(111) surface of silicon with every outermost atom terminated by a single hydrogen atom, etch step (*Si)GeCl3 + H2O(g) → *SiH + GeCl3(OH)(g) (H2O breaking the last Ge-Si back bond), 1.15 nm² cell by transition-state theory on HSE06-D3(BJ)//r²SCAN+rVV10 with a ωB97M-V cluster correction (remark: r2SCAN+rVV10 missed its lab check on barriers) → log10(r/s⁻¹) for barrier crossing per vacant site from the gas at 1 Torr and 25 °C -37.6, log10(r/s⁻¹) for barrier crossing per vacant site from the gas at 1 Torr and 250 °C -20.3, log10(r/s⁻¹) for barrier crossing per vacant site from the gas at 1 Torr and 600 °C -10.9, base-10 logarithm of the first-order rate constant in s⁻¹ for reaction of the adsorbed reactant at 25 °C -32.0, base-10 logarithm of the first-order rate constant in s⁻¹ for reaction of the adsorbed reactant at 250 °C -13.5
amorphous SiO2 with 4.1 F per nm², etch step (*O)2SiF2 + H(g) → (*O)SiHF2 + *O• (H• breaking the Si-O back bond, from the Si side), at a site with one Si that starts bonded to F at 1.56, F at 1.58, O at 1.60 and O at 1.61 Å, whose 1.60 Å bond breaks, 1.45 nm² cell by transition-state theory on HSE06-D3(BJ)//r²SCAN+rVV10 with a CCSD(T) cluster correction (remark: this method missed its lab check on barriers; a lower path may exist; one patch of a glass that a learned potential made; one site of one small amorphous model; semilocal DFT tends to lower or remove radicals' barriers; the surface is metastable, as it has a lower form) → log10(r/s⁻¹) for barrier crossing per vacant site from the gas at 1 Torr and 25 °C -44.5, log10(r/s⁻¹) for barrier crossing per vacant site from the gas at 1 Torr and 250 °C -23.1, log10(r/s⁻¹) for barrier crossing per vacant site from the gas at 1 Torr and 600 °C -11.7
hydrogen-passivated Si0.5Ge0.5(100)-2×1 surface with a single H bonded to every dimer atom, etch step (*Ge)(*GeH)(*Si)SiH + HF(g) → (*Ge)(*GeH)SiHF + *SiH (HF breaking the Si-Si back bond), at the Si that starts bonded to H at 1.49, Si at 2.36, Ge at 2.40 and Ge at 2.45 Å, whose 2.36 Å bond breaks, 1.22 nm² cell by transition-state theory on RPBE//r²SCAN+rVV10 (remark: r2SCAN+rVV10 missed its lab check on barriers; one random arrangement of the alloy) → log10(r/s⁻¹) for barrier crossing per vacant site from the gas at 1 Torr and 25 °C -23.9, log10(r/s⁻¹) for barrier crossing per vacant site from the gas at 1 Torr and 250 °C -12.2, log10(r/s⁻¹) for barrier crossing per vacant site from the gas at 1 Torr and 600 °C -5.9